Computed values

Calculations on an O atom (bonded to 1 In, 1 Ga and 2 Zn; 3.78 Å from the defect) at interstitial H (charge +1; as a hydroxyl; nearest metals Zn at 2.4 Å, Zn at 2.5 Å, Zn at 2.7 Å, In at 3.1 Å and Ga at 3.4 Å) in low-density amorphous structure of InGaZnO₄ at 5.53 grams per cubic centimetre with r²SCAN (remark: not checked against measurements; a learned potential made the glass; includes a lasting rearrangement of the glass; without the cell's charged background, about 0.2 eV higher per unit of positive charge; with the core hole its sign may differ) yield an initial-state O 1s binding-energy shift (relative to its element's mean in the defect-free film) of -0.37 eV and an initial-state O 1s binding-energy shift (relative to the same atom without the defect) of -0.38 eV.